First-principles data

Task: estimate the PBEsol result for randomly placed Ru atoms on Hf sites in HfN (Fm-3m) (12.0 per 100 lattice sites, or 24% of the Hf sites) (remark: not fully relaxed).
Answer: shortest distance from Ru to the nearest Ru 2.70 Å, shortest distance from Ru to the nearest Hf 2.56 Å, shortest distance from Ru to the nearest N 1.95 Å, shortest distance from Hf to the nearest Hf 2.91 Å, shortest distance from Hf to the nearest N 2.03 Å and shortest distance from N to the nearest N 2.66 Å